| compound | case | method | remark | result |
|---|---|---|---|---|
| gas-phase dissociative ionization e⁻ + Hf(SiCl3)(NMe2)3 → Hf(NMe2)3⁺ + SiCl3 + 2 e⁻ | - | PBE0-D3(BJ)//ωB97X-D3(BJ) | not checked against measurements | thermochemical threshold energy at 0 K 8.73 eV |
| amorphous InZnO_x (In/Zn = 2/1) | In atom (with a share of the trapped electrons; neighbours O at 2.11, 2.17 and 2.18 Å; nearest metal In at 2.99 Å; 1.66 Å from the defect) at an O vacancy (charge 0; the missing O was bonded to 4 In; nearest metals In at 1.7 Å, In at 2.4 Å, In at 2.5 Å, In at 2.8 Å and Zn at 3.7 Å) | r²SCAN | a learned potential made the glass; includes a lasting rearrangement of the glass | gain of s electrons in the atom's sphere (relative to the same atom without the defect) 0.20 |
| amorphous phase of In-Ga-Zn-O with 1:1:4 cation stoichiometry | nearest metal to an H on metal at an O vacancy holding two H (charge 0) | r²SCAN ΔSCF | not checked against measurements; a learned potential made the glass; some sites include a lasting rearrangement of the glass | core-level Zn 2p binding-energy shift (relative to its element's mean in the defect-free film, highest of 7 sites where that is Zn) 0.48 eV; scatter (1σ) of the core-level Zn 2p binding-energy shift (over 7 sites where that is Zn) 0.24 eV |
| gas-phase abstraction Ti(CH3)2Cp2 + H → Ti(CH2)(CH3)Cp2 + H2 | - | ωB97X-D3(BJ) | - | activation entropy at 298 K and 1 bar (from separated reactants, doublet path) -94.6 J/(mol K); zero-point contribution to the activation enthalpy (from separated reactants, doublet path) -4.9 kJ/mol |